First-principles data

LDA gives LiFeNO4 [Pnma] (remark: not the ground state) a highest spin magnetic moment among all atomic sites of 3.520 μ_B.